DFT results

| Formula | Space group | Theory | Result |
|---|---|---|---|
| Al6 Cu6 La1 | #71 | r2SCAN | elastic constant (C44) 63.4 GPa; elastic constant (C55) 79.4 GPa; elastic constant (C66) 75.3 GPa |
| Sr3GeBr2 | Immm | r2SCAN+rVV10 | elastic constant (C11) 54.5 GPa; elastic constant (C12) 6.8 GPa; elastic constant (C13) 18.5 GPa; elastic constant (C22) 87.8 GPa; elastic constant (C23) 13.9 GPa; elastic constant (C33) 37.9 GPa |
| Al5 Hf1 Mg2 | #139 | r2SCAN | elastic constant (C11) 158 GPa; elastic constant (C12) 50.5 GPa; elastic constant (C13) 50.1 GPa; elastic constant (C33) 140 GPa; elastic constant (C44) 32.2 GPa; elastic constant (C66) 86.4 GPa |
| rubidium tetrafluoroberyllate | #62 | r2SCAN | elastic constant (C44) 15.7 GPa; elastic constant (C55) 18.8 GPa; elastic constant (C66) 18.3 GPa |
| Pt4 Rh1 V1 | #36 | r2SCAN | elastic constant (C11) 344 GPa; elastic constant (C12) 199 GPa; elastic constant (C13) 203 GPa; elastic constant (C22) 356 GPa; elastic constant (C23) 185 GPa; elastic constant (C33) 368 GPa |
| CoPtSn4 | P4/mmm | r2SCAN | elastic constant (C11) 155 GPa; elastic constant (C12) 82.5 GPa; elastic constant (C13) 77.5 GPa; elastic constant (C33) 171 GPa; elastic constant (C44) 35.1 GPa; elastic constant (C66) 46.4 GPa |
| popovite (Cu₅O₂(AsO₄)₂) | - | r2SCAN | elastic constant (C11) 174 GPa; elastic constant (C12) 97.3 GPa; elastic constant (C13) 86.6 GPa; elastic constant (C22) 163 GPa; elastic constant (C23) 75.6 GPa; elastic constant (C33) 146 GPa |
| Cs1 H1 Te1 | #38 | r2SCAN+rVV10 | elastic constant (C11) 25.8 GPa; elastic constant (C12) 3.5 GPa; elastic constant (C13) 3.8 GPa; elastic constant (C22) 25.0 GPa; elastic constant (C23) 15.2 GPa; elastic constant (C33) 25.5 GPa |